Calculated properties

* ordered Ga0.125Al0.875N (Cm, no. 8), Pd_Al defect, an ordered alloy, on the 2a site with 4 N neighbours at a mean 1.90 Å: r2SCAN d_NN(Pd–N) at q = -1 2.15 Å, Δr(Pd) from the lattice site, q = -1 0.03 Å, d_NN(Pd–N) at q = -2 2.17 Å, Δr(Pd) from the lattice site, q = -2 0.34 Å, d_NN(Pd–N) at q = -3 2.19 Å, Δr(Pd) from the lattice site, q = -3 0.41 Å